| formula | case | functional | remark | log10 of the uptake rate ratio of Mo(110) to AlN at 150 °C | log10 of the uptake rate ratio of Mo(110) to AlN at 250 °C | log10 of the uptake rate ratio of Mo(110) to AlN at 350 °C |
|---|---|---|---|---|---|---|
| uncovered Mo(110) compared with a NH2/NH3 (3:1)-terminated AlN(0001) surface, one group per top Al atom | initial uptake of Mo(CO)6 with no inhibitor, under 10 Pa of precursor | transition-state theory on optB88-vdW//r2SCAN+rVV10 (no better than guessing on published processes) | r2SCAN+rVV10 missed its lab check on sticking probabilities; first steps on ideal surfaces, not a film's selectivity; this approach missed its lab check on selectivity; uptake on Mo(110) may be too high | 14.3 | 12.2 | 10.8 |